DFT results

At the HISS level, a (100) slab of AlGa₂N₂P in Imm2 (10.2 Å thick layer) shows an electron affinity of 3.17 eV.
According to r2SCAN, a (100) slab of AsPSr₂Zn (thickness: approx. 14 Å, indexing: ordered cell) has a theoretical energy gap of 0.80 eV.
At the PBEsol level, a neutral missing Ni atom (VNi) (site 2 of 3) in CoFe₂Ni₅ in Pbam (32-atom supercell, referenced to the pure elements) shows a formation energy E_f of 2.07 eV.
According to r2SCAN+D3(BJ), P incorporated on the Se sublattice (PSe) (site 4 of 4) in ordered In₀.₃₇₅Ga₀.₆₂₅Te₀.₅Se₀.₅ in Pm (site fraction 1/8) has an a-axis lattice constant of 6.988 angstrom, a cell length b of 4.018 angstrom, a c of 16.62 angstrom, an average nearest-neighbor distance at the 3-coordinate dopant site of 2.425 angstrom and a ΔV/V (per-atom volumes) of -1.530 %.
At the r2SCAN level, Cs2BaCdHgS4 in Cm (remark: doubtful) shows a hole effective mass (harmonic mean over directions) of 1.639 m_0.
At the r2SCANh level, Zr incorporated on the Hf sublattice (ZrHf) in BaHf₂O₆Pb in Amm2 (site fraction 1/6) shows a theoretical widest band gap in the vicinity of the Fermi level of 5.012 eV and a theoretical energy separation between the highest filled and lowest empty states of 5.012 eV.
According to HISS, a neutral Rh vacancy in RhPdNi2Ge2 in P4mm (24-atom cell) has a density of states within about 0.4 eV of the Fermi energy of 0.218 states/eV per atom.
At the PBEsol level, Ba substituting for Sr (20-fold site) in SrCu3 in C2/m (1 in 9) shows a density of states within about 0.4 eV of the Fermi energy of 0.463 states/eV per atom.